Computed values

## La2 Lu3 O9 Y1 in No. 156, neutral antisite Lu on the La sublattice (site 2 of 2), 60-atom host supercell, chemical potentials taken from the elemental phases
r2SCAN+rVV10 results
remark: doubtful: a reported test of magnetic order or of stability may not show what is said of it
E_f: -0.88 eV

## (101)-oriented Cu2 Hf3 Rh1 surface in No. 123, 9.2 Å thick
HSE06 results
DOS within ~0.2 eV of EF: 0.604 states/eV per atom